Computed values

When Fe3GeC (C2/c) is calculated with DFT-r2SCAN, the Fe 3d projected DOS at the Fermi level (states/eV per Fe atom) is 0.30, the Ge 4s projected DOS at the Fermi level (states/eV per Ge atom) is 0.013, the Ge 4p projected DOS at the Fermi level (states/eV per Ge atom) is 0.047 and the C 2p projected DOS at the Fermi level (states/eV per C atom) is 0.056.